Calculated properties

compound & symmetry & method & result \\
\hline
FeNpBr₆ & P3̄1m & r2SCAN+U+rVV10 & magnitude of m_s(Fe) with SOC 3.65 μ_B; magnitude of m_s(Np) with SOC 2.85 μ_B \\
Tl₂NpPuS₄ & P2/m & r2SCAN+rVV10 & magnitude of m_s(Np) with SOC 3.44 μ_B; magnitude of m_s(Pu) with SOC 4.59 μ_B \\
U₃Np₂P₂ & C2/m & r²SCAN & magnitude of m_s(Np) with SOC 0.76 μ_B \\
Cs₃Na₂PuBr₉ & P3̄m1 & r2SCAN+rVV10 & magnitude of m_s(Pu) with SOC 3.82 μ_B \\